Calculated properties

Compound, Symmetry, Functional, Remark, HgCN₂–HgCP₂ mixing energy (P21/c endmembers as reference) [meV atom⁻¹]
HgCPN, P2₁/m, r2SCAN+SOC, doubtful: it includes the strain energy of another functional's geometry, -222.7